Simulation summary

crystal	space group	case	functional	remark	result
Ta2Si	#140	+2.4% biaxial strain in the (110) plane	r²SCAN	-	strain along the (110) plane normal -1.644 %
Cu5AgPt2	#123	-	PET-OMat-S (machine-learned potential)	without LO-TO splitting	highest Γ-point phonon frequency 216 cm^-1
Mo8Ta	#139	-	HSE	-	K0 279 GPa
Sr2H3Br	P-3m1	-	HSE	-	computed energy band gap 2.98 eV
Bi4Y4GdLa3	#12	-	r²SCAN	-	V/N 30.8 Å³ per atom
CoScHf	#46	-	PBEsol+DMFT	-	computed energy band gap 0.00 eV
AlNiFeTa	#216	-	GGA-PBEsol	-	magnetization M 0.26 μB/atom
MoTaCN	#160	-	r²SCAN	-	computed energy band gap 0.00 eV